Q: What does PBEsol give for a neutral Te vacancy (next to 4 Ni) in AuNi5Te8 (space group I-4m2) (28-atom cell, from the pure elements)?
A: The ΔE_f is 1.94 eV.

Q: What does MACE-MPA-0+D3(BJ) (machine-learned potential) give for Bi3Sb3O3AsS5 (space group Cm) (far pair) (remark: doubtful: the cells may differ in a second way, such as a distortion that only some of them made, so their differences needn't come from the stated change)?
A: The binding energy E_b of the defect pair (negative for attraction) is 1.031 eV.

Task: estimate the rev-vdW-DF2 result for the point defect Au_Ge× (site 2 of 3) in AuCa2Ge4Ir3 (space group P-4m2, #115) (calculated in a cell of 30 atoms) (remark: doubtful: the average over energy may be far from the value at the Fermi level itself, and can even change the other way).
Answer: electronic density of states near the Fermi level (within about 0.4 eV) 0.571 states/eV per atom

Q: What does rev-vdW-DF2 give for a (11-20)-oriented surface of Al2N4ScY (space group R3m, #160) (6.2 Å slab)?
A: The ionisation energy is 4.09 eV.

Q: What does r²SCAN give for a (100)-oriented surface of MgNiTi (space group P4/nmm, #129) (6.0 Å slab)?
A: The surface energy γ is 1.73 J m-2.

Task: estimate the PBEsol result for the point defect H_N (site 2 of 2) in Al8C3N4 (space group R-3m, #166) (1/12 substitution).
Answer: substitution energy E_sub 4.65 eV

Q: What does PBEsol give for a (11-20)-oriented surface of pilsenite (Bi4Te3) (space group R-3m, #166) (6.7 Å slab)?
A: The mean nearest-neighbour distance is 3.017 Å, the film thickness measured between the outermost atomic centers is 4.498 Å and the shortest nearest-neighbor distance is 2.974 Å.

Q: What does MACE-MPA-0 (machine-learned potential) give for ScNbO4 (space group C2/m)?
A: The V/N is 14.2 A^3/atom.